Simulation summary

1. gaseous InBr3(OMe2)⁺, doublet, cation of: tribromo(dimethyl ether)indium: ωB97X-D3(BJ) Hirshfeld charge on In 0.60 e, least positive Hirshfeld charge at a single Br center -0.07 e, max. Hirshfeld charge on one Br atom 0.07 e, Hirshfeld charge on the dimethyl ether ligand 0.34 e, Hirshfeld Nα − Nβ for the In atom 0.01, lowest Hirshfeld spin population on a single Br atom 0.00
2. the gas-phase dissociative electron attachment e⁻ + RhCl(OH) → RhCl⁻ + OH: r2SCAN-D4//ωB97X-D3(BJ) (remark: not checked against measurements) Eth (thermochemical, 0 K) 1.56 eV